Relaxed structures from a DFT study of these cases:
- triisobutylaluminium adsorbed on a full inhibitor layer of aniline (bound by aniline → C6H6N* + ½ H2; 5.4 per nm²) on bare Cu(111)
- the reaction Al(iBu)3 → C12H26Al* + H* (by C-H scission; Al(iBu)3 = triisobutylaluminium) at a full inhibitor layer of aniline (bound by aniline → C6H6N* + ½ H2; 5.4 per nm²) on bare Cu(111)
- the reaction [C6H5N]H* + Al(iBu)3 → [C6H5N]Al(iBu)2* + isobutane (Al(iBu)3 = triisobutylaluminium) at a full inhibitor layer of aniline (bound by aniline → C6H6N* + ½ H2; 5.4 per nm²) on bare Cu(111)
- triisobutylaluminium adsorbed on a full inhibitor layer of aniline (bound by aniline → C6H6N* + ½ H2; 5.4 per nm²), less one molecule per cell, on bare Cu(111)
- the reaction Al(iBu)3 → C12H26Al* + H* (by C-H scission; Al(iBu)3 = triisobutylaluminium) at a full inhibitor layer of aniline (bound by aniline → C6H6N* + ½ H2; 5.4 per nm²), less one molecule per cell, on bare Cu(111)
- the reaction Al(iBu)3 → Al(iBu)2* + iBu* (Al(iBu)3 = triisobutylaluminium) at a full inhibitor layer of aniline (bound by aniline → C6H6N* + ½ H2; 5.4 per nm²), less one molecule per cell, on bare Cu(111)
- the reaction [C6H5N]H* + Al(iBu)3 → [C6H5N]Al(iBu)2* + isobutane (Al(iBu)3 = triisobutylaluminium) at a full inhibitor layer of aniline (bound by aniline → C6H6N* + ½ H2; 5.4 per nm²), less one molecule per cell, on bare Cu(111)

They can include metastable forms and reference structures, such as a clean host or a free molecule. Learned potentials proposed many of the starting structures, and made any amorphous part.

A slab (AlC54Cu108H69N7), relaxed in r2SCAN+rVV10 with the first 54 atoms held:
239
Lattice="13.0813 0 0 -6.5407 11.3288 0 0 0 30" pbc="T T F"
Cu 2.907 0 6
Cu 7.267 0 6
Cu 11.628 0 6
Cu 0.727 1.259 6
Cu 5.087 1.259 6
Cu 9.448 1.259 6
Cu -1.454 2.518 6
Cu 2.907 2.518 6
Cu 7.267 2.518 6
Cu 0.727 3.776 6
Cu 5.087 3.776 6
Cu 9.448 3.776 6
Cu -1.454 5.035 6
Cu 2.907 5.035 6
Cu 7.267 5.035 6
Cu -3.634 6.294 6
Cu 0.727 6.294 6
Cu 5.087 6.294 6
Cu -1.454 7.553 6
Cu 2.907 7.553 6
Cu 7.267 7.553 6
Cu -3.634 8.811 6
Cu 0.727 8.811 6
Cu 5.087 8.811 6
Cu -5.814 10.07 6
Cu -1.453 10.07 6
Cu 2.907 10.07 6
Cu 1.454 0 8.056
Cu 5.814 0 8.056
Cu 10.174 0 8.056
Cu -0.727 1.259 8.056
Cu 3.634 1.259 8.056
Cu 7.994 1.259 8.056
Cu 1.454 2.518 8.056
Cu 5.814 2.518 8.056
Cu 10.174 2.518 8.056
Cu -0.727 3.776 8.056
Cu 3.634 3.776 8.056
Cu 7.994 3.776 8.056
Cu -2.907 5.035 8.056
Cu 1.454 5.035 8.056
Cu 5.814 5.035 8.056
Cu -0.727 6.294 8.056
Cu 3.634 6.294 8.056
Cu 7.994 6.294 8.056
Cu -2.907 7.553 8.056
Cu 1.454 7.553 8.056
Cu 5.814 7.553 8.056
Cu -5.087 8.811 8.056
Cu -0.727 8.811 8.056
Cu 3.634 8.811 8.056
Cu -2.907 10.07 8.056
Cu 1.454 10.07 8.056
Cu 5.814 10.07 8.056
Cu 8.671 0.006 10.049
Cu 0.001 0.013 10.117
Cu 6.534 1.23 10.099
Cu 2.177 1.288 10.14
Cu 10.898 1.256 10.081
Cu 4.362 2.512 10.092
Cu 8.722 2.51 10.097
Cu 10.897 3.743 10.082
Cu 2.188 3.773 10.119
Cu 0.021 5.038 10.091
Cu 4.322 5.003 10.148
Cu 8.712 4.997 10.127
Cu -2.212 6.25 10.095
Cu 2.193 6.314 10.139
Cu 6.547 6.257 10.069
Cu -4.342 7.533 10.11
Cu 0.032 7.534 10.132
Cu 4.367 7.54 10.079
Cu -2.185 8.781 10.071
Cu 2.178 8.807 10.094
Cu 6.517 8.8 10.085
Cu -0.04 10.048 10.131
Cu 4.37 10.047 10.06
Cu -4.348 10.058 10.108
Cu -2.224 11.309 10.122
Cu -0.026 2.478 10.166
Cu 6.508 3.795 10.171
Cu -1.43 7.465 12.037
Cu 7.236 7.546 12.021
Cu 2.887 10.16 11.994
Cu 11.621 0.002 12.114
Cu 5.088 1.22 12.064
Cu 9.416 1.248 12.127
Cu 7.287 2.484 12.087
Cu 0.737 3.728 12.083
Cu -1.414 4.978 12.055
Cu 5.124 6.242 12.056
Cu 3.016 7.65 12.146
Cu -1.609 10.003 12.136
Cu 7.242 10.028 12.057
Cu 2.826 0.063 12.18
Cu 2.993 2.609 12.194
Cu 9.494 3.684 12.169
Cu 2.863 5.133 12.21
Cu 9.474 6.191 12.186
Cu -3.673 8.714 12.182
Cu 0.768 8.778 12.166
Cu 5.141 8.795 12.196
Cu 0.649 11.316 12.22
Cu 0.69 1.24 12.293
Cu 11.596 2.515 12.303
Cu 5.153 3.738 12.284
Cu 7.295 5.026 12.263
Cu 0.715 6.263 12.273
H 3.593 11.328 13.002
N 0.506 10.034 13.717
N 3.958 8.493 13.782
N -2.716 9.335 13.795
N 1.855 0.704 13.865
N 4.049 3.273 13.889
N 1.897 5.888 13.873
N 8.159 5.908 13.866
H -1.761 6.774 13.879
H -0.432 9.679 13.918
C 10.899 3.453 14.044
H 8.171 6.921 14.01
H 3.505 9.381 13.998
H 10.098 4.214 14.068
H 2.317 6.795 14.072
H 7.117 9.627 14.088
H -3.158 10.183 14.145
H 5.306 0.867 14.194
H 2.348 1.543 14.168
H -1.273 4.045 14.24
H 3.587 4.137 14.171
H 5.15 6.098 14.301
H 0.906 3.416 14.434
H 7.445 3.394 14.473
H 8.463 0.769 14.646
H 11.318 0.567 14.682
C -1.813 7.297 14.843
C -2.352 8.583 14.923
C 4.364 7.982 15.023
C -5.65 10.086 15.032
C 1.097 10.16 14.993
C -5.002 11.324 15.036
C 5.041 1.378 15.123
H -0.473 1.658 15.141
C 4.422 2.632 15.082
C 1.638 5.323 15.13
C 8.097 5.342 15.133
H 9.617 2.192 15.184
C 4.951 6.724 15.175
C 10.641 2.553 15.286
C 1.131 4.032 15.306
C 7.694 4.011 15.336
C 11.587 1.363 15.382
C 1.772 11.314 15.381
H 0.358 8.259 15.63
H -0.904 5.658 15.864
C 0.86 9.164 15.942
C -1.356 6.632 15.968
H 8.707 7.15 16.142
H 3.736 9.749 16.063
H 2.33 7.069 16.174
H 6.726 8.426 16.167
C 4.147 8.754 16.173
C -2.516 9.131 16.203
C 7.188 9.401 16.21
C 1.915 0.52 16.281
C 5.322 0.76 16.334
H 2.456 1.455 16.313
C 4.134 3.249 16.312
H 3.66 4.22 16.314
H 10.293 4.435 16.258
C 1.927 6.073 16.284
C 8.38 6.124 16.273
H -2.968 10.108 16.3
H -0.752 11.115 16.34
H 11.591 0.93 16.387
C 5.266 6.249 16.44
C 10.742 3.467 16.515
H 5.706 5.269 16.536
C 0.931 3.527 16.585
C 7.553 3.497 16.61
C 8.679 0.162 16.707
H 0.543 2.527 16.703
H 7.204 2.48 16.733
H -1.286 3.71 16.67
H 9.185 1.072 17.004
C -1.468 7.216 17.223
C -2.084 8.456 17.333
C 1.204 9.355 17.267
C 4.446 8.267 17.434
C -5.554 9.954 17.441
C 5.011 1.374 17.543
C 4.425 2.633 17.519
C 8.21 5.619 17.544
C -4.92 11.189 17.464
C 1.724 5.562 17.552
C 5.005 7.003 17.578
C 1.223 4.277 17.717
C 7.813 4.287 17.74
C 1.831 10.527 17.661
H 0.982 8.578 17.99
H -1.079 6.705 18.091
H -2.209 8.923 18.305
H 4.252 8.89 18.3
H 1.926 0.311 18.403
H 4.177 3.148 18.441
Al 10.032 3.375 18.369
H 1.973 6.174 18.413
H 8.386 6.265 18.396
H 7.314 9.414 18.357
H 5.237 0.876 18.479
H 10.786 0.208 18.576
H 5.248 6.608 18.558
H 1.065 3.858 18.704
H 7.53 3.931 18.728
H 2.097 10.678 18.697
H -0.723 2.07 18.797
H -2.594 5.812 19.142
H 8.671 1.287 19.272
H -1.215 4.776 19.361
C 10.77 0.758 19.527
C 9.622 1.785 19.487
C -2.305 4.824 19.515
C 12.13 1.444 19.667
H -0.146 0.711 19.753
H 9.505 2.185 20.506
H -0.927 2.08 20.557
H 4.839 10.308 20.64
H 3.087 10.564 20.6
C 4.054 11.071 20.656
H 8.381 4.276 20.846
H 8.706 6.014 20.907
C -2.59 4.797 21.022
C 9.012 5.041 21.306
H 10.748 3.806 21.42
H -1.963 6.834 21.409
H 10.639 0.247 21.625
H -0.674 5.644 21.604
C -1.739 5.824 21.769
H 8.801 5.043 22.378
H -1.924 5.803 22.847
